Computed values

Compound	System	Functional	Remark	E_t − E_V (+1/0, ML MoS2) [eV]	E_t − E_V (+1/-1, ML MoS2) [eV]
H_i near the a-Al2O3/1L-MoS2 interface	monolayer MoS2, 0.3 Å from interface 2, O CN = 1 at q = +1, S CN = 1 at q = -1	HISS	one site in one model; one charge is only metastable; includes a wider rearrangement of the stack; its depth differs with its charge; the same calculation in HSE06 missed its lab check	5.21	3.61